A Ga atom (bonded to 4 O; 3.15 Å from the defect) at an O vacancy (charge +2; the missing O was bonded to 2 In and 1 Ga; nearest metals In at 2.1 Å, In at 2.7 Å, Ga at 3.0 Å, Ga at 3.0 Å and Ga at 3.2 Å) in amorphous In-Ga mixed oxide with a molar In-to-Ga ratio of 1:1 was studied in HSE06 on r2SCAN geometries (remark: such values missed their lab check; a learned potential made the glass; includes a lasting rearrangement of the glass), where its quadrupole coupling C_Q of ⁷¹Ga equals 13.5 MHz. Within HSE06 ΔSCF on r2SCAN geometries, a random atom in amorphous In-Zn mixed oxide with a molar In-to-Zn ratio of 5:1 (pristine structure) (remark: not checked against measurements; a learned potential made the glass) is found to have a core-level In 3d binding-energy shift (relative to its element's mean in the defect-free film, mean over 14 sites) of -0.07 eV, a core-level In 3d binding-energy shift (relative to its element's mean in the defect-free film, lowest of 14 sites) of -0.43 eV, a core-level In 3d binding-energy shift (relative to its element's mean in the defect-free film, highest of 14 sites) of 0.32 eV, a scatter (1σ) of the core-level In 3d binding-energy shift (over 14 sites) of 0.24 eV, a core-level In 3d binding-energy shift (relative to its element's mean in the defect-free film, mean over the 3 sites where it's bonded to 5 O) of 0.09 eV and a core-level In 3d binding-energy shift (relative to its element's mean in the defect-free film, mean over the 11 sites where it's bonded to 6 O) of -0.11 eV.